HSE06-D3(BJ)//r2SCAN+rVV10 run on m-HfO2(-111) fluorinated to 18.3 F per nm², reaction Hf(acnac)* + F* + Hacnac(g) → Hf(acnac)2* + HF(g) (acnac = 4-iminopent-2-en-2-olate) at a top Hf atom (originally bonded to 6 F; already out on the surface, 6.3 Å from its lattice site), for a reconstructed variant of the surface, lateral cell area 1.31 nm² (remark: not checked against measurements; the surface has many rebuilt forms, and lower ones may exist; the surface is metastable, as it has a lower form) finished: ligand uptake energy (negative = exothermic) = -0.96 eV
RPBE//r2SCAN+rVV10 run on GaF3(01-12) with one added GaF3 unit, reaction Ga(C2H5)2* + F* + C2H6(g) → Ga(C2H5)3* + HF(g) at the added Ga atom (originally bonded to 6 F), 2.01 nm² cell (remark: not checked against measurements; a state may be metastable) finished: ligand uptake energy (negative = exothermic) = 2.12 eV
rev-vdW-DF2//r2SCAN+rVV10 run on α-AlF3(01-12) at its sixfold site, reaction Al(NMe2)2* + F* + HNMe2(g) → Al(NMe2)3* + HF(g) at a top Al atom (originally bonded to 6 F), 1.92 nm² cell (remark: not checked against measurements; a state may be metastable) finished: ligand uptake energy (negative = exothermic) = 0.96 eV